Computed values

formula  case  theory  remark  result
a free-standing (011) film of 7 cation layers cut from antipolar orthorhombic (Pbca) ZrO2  indexed on a 10.1 × 5.3 × 5.1 Å cell, bare  PBEsol on r2SCAN+rVV10 geometries  not checked against measurements  surface energy σ (mean of both faces) 1.6 J/m²; excess energy over the monoclinic bulk crystal (space group P21/c) 571.3 meV per cation; energy of the parent bulk crystal relative to the bulk monoclinic (P21/c) phase 41.0 meV per cation; magnitude of the vacuum-level step across the film 0.00 eV
vacuum-separated HfO2 (100) slab containing 7 cation layers and constructed from the monoclinic structure (space group P21/c)  clean surface  PBEsol on r2SCAN+rVV10 geometries  not checked against measurements  surface energy σ (mean of both faces) 2.0 J/m²; excess energy over the monoclinic bulk crystal (space group P21/c) 494.5 meV per cation; magnitude of the vacuum-level step across the film 0.19 eV